[r2SCAN meta-GGA] Sn5Pd3La2 in Ibam, orthorhombic: nearest neighbours (Pd–Sn) = 2.60 Å, nearest neighbours (La–Sn) = 3.24 Å
[r2SCAN meta-GGA] BiPd5Mn in P4/mmm, tetragonal: nearest neighbours (Mn–Pd) = 2.76 Å, nearest neighbours (Pd–Bi) = 2.76 Å, nearest neighbours (Pd–Pd) = 2.76 Å